Calculated properties

Formula & Space group & Method & Result \\
\hline
Cl₃GeK & P2₁2₁2₁ & r2SCAN+rVV10 & volumetric mass density 2.61 g/cm³; ΔE vs. competing phases 15 meV atom⁻¹; crystal binding energy relative to isolated atoms 3.31 eV/atom \\
Cl₈Li₆Ni & Fm-3m & r²SCAN & volume 17.6 A^3/atom \\